Calculations on a Si dangling bond (backed by three Si, a centre of the Pb family) with added F near the interface of HfO2-on-SiO2 double layer on Si(110) (0.6 Å into the silicon from its lower (110) interface with SiO2 (interface 4)) with HSE06 (remark: one site in one model; the site was built around H, so may be tight; a lower structure may be missing; not checked against measurements) yield a BE w.r.t. interstitial F at 6.5 Å into Si (BE > 0 if bound, EF = E_VBM of Si) of 2.55 eV, an Eb (relative to F_i at 6.5 Å depth in Si, EF = EV + Eg/2 of Si, positive if bound) of 3.12 eV and an energy gained on trapping F from an interstitial site 6.5 Å deep in the Si with EF at the bottom of the Si conduction band of 2.78 eV.